DFT results

Crystal  Case  Theory  Remark  Result
interstitial H near the interface of amorphous SiO2 on β-Ga2O3(-201)  5.2 Å into the β-Ga2O3 from interface 1, bonded to 1 O at charge +1, bonded to 1 Ga at charge -1  TASK  one site in one model; its depth differs with its charge; the same calculation in HSE06 missed its lab check  (+1/-1) charge transition level above the VBM of β-Ga₂O₃ 3.39 eV
amorphous mixed oxide of indium, gallium and zinc in the atomic proportions 3:1:1  In atom (bonded to 5 O; to 6 O without the defect; 2.76 Å from the defect) at an O vacancy (charge +2; the missing O was bonded to 4 In; nearest metals In at 2.2 Å, In at 2.4 Å, In at 2.5 Å, In at 2.8 Å and Zn at 3.3 Å)  HSE06 on r2SCAN geometries  such values missed their lab check, which had only other elements; a learned potential made the glass; includes a lasting rearrangement of the glass  ¹¹⁵In quadrupolar coupling constant C_Q 327 MHz